chromium solute at the Σ3[1-10](112) symmetrical tilt grain boundary in body-centered cubic molybdenum, one segregated atom for every 0.73 nm² of boundary / DFT (PBEsol) (remark: the same calculation in r2SCAN missed its lab check) / solute segregation energy to the lowest-energy site from a substitutional site in bulk Mo (negative if bound) -0.05 eV